BrLaTe [Pmmn] was studied in derived from perturbation theory for the dielectric response (r2SCAN), where its in-plane birefringence Δn equals 0.218.
Within derived from perturbation theory for the dielectric response (r2SCAN), AsO3Sb [Cc] is found to have an in-plane birefringence Δn of 0.142.
AlC2O3 [C2/m] was studied in derived from perturbation theory for the dielectric response (r2SCAN), where its in-plane birefringence Δn equals 0.256.
ILuO [Pmmn] was studied in derived from perturbation theory for the dielectric response (r2SCAN), where its in-plane birefringence Δn equals 0.236.
Within derived from perturbation theory for the dielectric response (r2SCAN), Cd(SCN)2 [C2/m] is found to have an in-plane birefringence Δn of 0.365.
HfIN [R-3m] was studied in derived from perturbation theory for the dielectric response (r2SCAN), where its in-plane birefringence Δn equals 0.000.
ClLiO2 [P4_2/ncm] was studied in derived from perturbation theory for the dielectric response (r2SCAN), where its in-plane birefringence Δn equals 0.000.
GeO3Pd [Pmma] was studied in derived from perturbation theory for the dielectric response (r2SCAN), where its in-plane birefringence Δn equals 0.309.
Within derived from perturbation theory for the dielectric response (r2SCAN), C4O4Pb [C2/m] is found to have an in-plane birefringence Δn of 0.664.
Within derived from perturbation theory for the dielectric response (r2SCAN), TlI3 (thallium iodide) [C2/m] is found to have an in-plane birefringence Δn of 2.519.
Within derived from perturbation theory for the dielectric response (r2SCAN), CuHS [P2/c] is found to have an in-plane birefringence Δn of 0.225.
Within derived from perturbation theory for the dielectric response (r2SCAN), ClInTe [Pnnm] is found to have an in-plane birefringence Δn of 0.202.
GeOS [Cmc21] was studied in derived from perturbation theory for the dielectric response (r2SCAN), where its in-plane birefringence Δn equals 0.433.
Within derived from perturbation theory for the dielectric response (r2SCAN), Br4Hf2N2Pt [C2/m] is found to have an in-plane birefringence Δn of 0.380.
Within derived from perturbation theory for the dielectric response (r2SCAN), Bi2HgO4 (bismuth mercury oxide) [C2/m] is found to have an in-plane birefringence Δn of 0.113.
GaS (gallium sulfide) [C2/m] was studied in derived from perturbation theory for the dielectric response (r2SCAN), where its in-plane birefringence Δn equals 0.170.
Within derived from perturbation theory for the dielectric response (r2SCAN), BiISe [Pmmn] is found to have an in-plane birefringence Δn of 1.390.
CaI3(SCN) [Pmn21] was studied in derived from perturbation theory for the dielectric response (r2SCAN), where its in-plane birefringence Δn equals 1.811.